Compound; Symmetry; Case; Functional; (001) out-of-plane strain [%]
tetragonal BiOI; P4/nmm; +1.6% biaxial strain in the (001) plane; PBE+D3(BJ); -1.831